Computed values

According to TM, a freestanding sheet of ZrVSe4 (space group P2/m) (1 layer) has a work function of 5.58 eV. According to HSE, a (1 0 0)-oriented surface of VNi2Ga (space group I4/mmm) (7.8 Å film) has a work function of 4.57 eV. According to r²SCAN, a (0 0 1)-oriented surface of Co2PdNi6 (space group C2/m) (21.3 Å film) has a work function of 4.44 eV. At the LDA level, a freestanding sheet of HfZrS2Te2 (space group P2/m) (3 layers) shows a work function of 5.34 eV. At the HSE level, a (1 0 0)-oriented surface of SrPdSi3 (space group I4mm) (6.4 Å film) shows a work function of 3.84 eV. According to HSE, a (1 0 1)-oriented surface of L10 AuCu (space group P4/mmm) (19.9 Å film) (remark: doubtful) has a work function of 4.86 eV. At the GGA-PBEsol level, a (0 0 1)-oriented surface of high-pressure orthorhombic FeP4 (10.9 Å film) shows a work function of 5.30 eV. At the HSE level, the (100) surface of Y2Al3Si2 (space group C2/m) (9.9 Å film) shows a work function of 3.66 eV. At the GGA-PBEsol level, a (001) thin film of Pd2Te (about 12 Å thick, with Ni for the outermost Pd) shows a work function of 4.40 eV. According to HSE, a (1 0 0)-oriented surface of Ti2Al5 (space group C2/m) (11.3 Å film) has a work function of 3.66 eV. At the HSE level, a (0 0 1)-oriented surface of RhPt8Pd2 (space group C2/m) (11.9 Å film) shows a work function of 5.17 eV. According to LDA, a freestanding sheet of HfTiS2Se2 (space group P2/m) (1 layer) has a work function of 5.76 eV. At the mBEEF level, a (0 0 1)-oriented surface of MgScNi (space group Cmcm) (9.4 Å film) shows a work function of 3.50 eV. At the r²SCAN level, a (0 1 0)-oriented surface of CaNi2P4 (space group Fddd) (6.9 Å film) shows a work function of 3.93 eV. According to HSE, the (010) surface of LaPtGeSi (space group P21/m) (13.0 Å film) has a work function of 3.91 eV. According to LDA, a (11-20)-oriented surface of AgCu3Ni2Sn2 (space group R-3m) (4.3 Å film) has a work function of 4.75 eV.